compound  symmetry  system  theory  remark  result
Zr6CN2  P-31m, No. 162  -  SOGGA  doubtful: it includes the strain energy of another functional's geometry  formation energy per atom -1.11 eV per atom
Ga4RhSc5  P4/mmm, No. 123  (110) facet, slab thickness = 4.7 Å  HSE  -  computed band gap 0.00 eV
CaGe2O5  P-1  In substituting for Ge (site 1 of 3), 1 in 8  Hartree-Fock  -  cell spin magnetic moment 1 μ_B; largest local magnetic moment (spin contribution) 0.514 μ_B
Ba3Ti4O9  R-3m  -  HSE  -  largest local magnetic moment (spin contribution) 0.756 μ_B